First-principles data

Crystal & Space group & Case & Theory & Remark & Result \\
\hline
Sc$_3$InN$_4$ & Pm-3m & - & PET-OMAD-S (machine-learned potential) & - & shear modulus (VRH average) 136.8 GPa; E$_{Hill}$ 333.6 GPa; energy relative to the composition-weighted average of InN and ScN in their Fm-3m forms 66.62 meV/atom; Poisson's ratio (Voigt–Reuss–Hill average) 0.219; polycrystalline longitudinal sound velocity 8.314 km s⁻¹; aggregate shear-wave velocity V$_S$ 4.987 km s⁻¹ \\
2H-MoSe2 & P63/mmc & neutral Li interstitial, 24-atom cell, Se-rich & MACE-MPA-0 (machine-learned potential) & doubtful: it includes the strain energy of another functional's geometry & ΔE$_f$ -0.90 eV \\
GeCr2SiTe6 & R3 & Sn substituting for Cr (site 1 of 2), 1 in 6 & DFT-PBEsol & doubtful: the moment doesn't fit the electron count, so bands are partly filled on this k-mesh & calculated energy gap between occupied and unoccupied states 0.000 eV \\
TiGeSi & Fdd2 & (0 1 0)-oriented surface, d$_{slab}$ = 8.6 Å & DFT-PBEsol & - & average nearest-neighbor distance 2.539 Å; distance between the top and bottom atomic planes of the slab 6.693 Å; separation of the closest pair of atoms 2.514 Å \\
MnOF & Pnma & 2D sheet, 2L & rev-vdW-DF2 & - & cleavage energy E$_{cl}$ 0.33 J m⁻² \\
Sb$_2$Se$_2$Te & R3m & 2D sheet, 2L & PBE+D3(BJ) & doubtful & ionization potential 4.57 eV \\
LiAuI$_4$ & P2$_1$/c & 2D sheet, 2L & PBE+D3(BJ) & - & ionization potential 5.98 eV \\
La$_2$Sb & I4/mmm & Pb at the Sb position (PbSb), 1/10 substitution & DFT-r2SCAN & - & lattice parameter a 4.668 Å; lattice parameter c 18.29 Å; average nearest-neighbor distance at the 9-coordinate dopant site 3.432 Å; relative variation of the volume per atom 0.539 % \\
MnZn & Pm-3m & (1 1 0)-oriented surface, d$_{slab}$ = 4.2 Å & DFT-PBEsol & - & average nearest-neighbor distance 2.579 Å; distance between the top and bottom atomic planes of the slab 2.682 Å; separation of the closest pair of atoms 2.579 Å \\
monoclinic GeP & C2/m & sheet, 2 layers & DFT (LDA) & - & hole conductivity effective mass (directional harmonic mean) 0.849 m₀ \\
WMoGe$_2$Si$_2$ & C2/m & (1 0 0)-oriented surface, d$_{slab}$ = 16.2 Å & BLYP & - & electron work function 4.05 eV \\
WSTe & R3m & 2D sheet, 1 monolayer & PBE+D3(BJ) & - & formation energy per atom -0.33 eV atom⁻¹ \\
GeHf$_2$N$_4$ & P2$_1$/m & - & PET-MAD-S 1.6+D3(BJ) (machine-learned potential) & - & frequency of the highest optical mode at Γ in the computed cell 910.0 cm⁻¹ \\
antifluorite dimagnesium silicide & - & (1 1 1)-oriented surface, d$_{slab}$ = 14.6 Å & DFT-PBEsol & - & ionization potential 3.33 eV \\
WMoO6 & Pm & - & DFT-r2SCAN & - & calculated minimum direct band gap 2.675 eV \\
RuTe2 & Pa-3 & (001) surface, 9.7 Å film & DFT-PBE & - & average nearest-neighbor distance 2.592 Å; distance between the top and bottom atomic planes of the slab 8.039 Å; separation of the closest pair of atoms 2.537 Å \\